DFT results

orthorhombic AuBiOS [Cmme], neutral Hᵢ defect, 32-atom cell, from the pure elements by r²SCAN (remark: doubtful: the cell's symmetry or starting geometry may have kept it from a lower structure) → ΔEf 1.4 eV
tetragonal cadmium silicon arsenide [P-4m2], neutral Cd_As defect, 32-atom cell, from the pure elements by r2SCAN+SOC (remark: doubtful: it includes the strain energy of another functional's geometry) → ΔEf 1.2 eV
cubic Ge₆Hf₄Ru₇ [Im-3m], neutral Ru_Hf defect, 34-atom cell, from the pure elements by r²SCAN → ΔEf 4.0 eV
rhombohedral NbO₁₂Sc₆ [R-3], neutral Vac_Sc defect, 38-atom cell, from the pure elements by HSE06 (remark: doubtful: it includes the strain energy of another functional's geometry) → ΔEf 11.5 eV